Calculations on interstitial H in amorphous In-Ga-Zn oxide (In:Ga:Zn = 4:2:3) (168-atom sample no. 1) with DD-PBE0 + transition-state theory with r2SCAN prefactors (remark: a learned potential made the glass; the activation energy is too high, to judge by measurements) yield a log10 of the diffusion pre-exponential factor D_0 in cm²/s, charge state +1, 100 to 400 °C of -0.2.
With HSE06 (relaxed in HSE06) + transition-state theory with r2SCAN prefactors, we obtain for H at an interstitial site in amorphous Ga-Zn oxide (Ga:Zn = 1:5 at. ratio) (150-atom sample no. 5) (remark: a learned potential made the glass; the activation energy is too high, to judge by measurements) a log10 of the diffusion pre-exponential factor D_0 in cm²/s, charge state +1, 100 to 400 °C of -0.2.
Calculations on oxygen vacancy in amorphous In–Ga–Zn–O (In:Ga:Zn = 1:1:4) (156-atom sample no. 4) with HSE06 + transition-state theory with r2SCAN prefactors (remark: a learned potential made the glass; not checked against measurements; corrected for the glass's own relaxation) yield a log10 of the diffusion pre-exponential factor D_0 in cm²/s, charge state +2, 100 to 400 °C of -1.5.
With r2SCAN + transition-state theory, we obtain for O vacancy in amorphous In–Ga–O with a cation ratio In:Ga of 1:5 (180-atom sample no. 7) (remark: a learned potential made the glass; not checked against measurements) a log10 of the diffusion pre-exponential factor D_0 in cm²/s, charge state +2, 100 to 400 °C of -3.1.